First-principles data

At the r2SCAN level, Cd3(BO3)(PO4) (Pna21) shows a formation energy per atom of -2.00 eV per atom.